DFT (PBEsol) predicts that a two-dimensional crystal of ScInSe3 (remark: doubtful) has an electron affinity of 4.67 eV.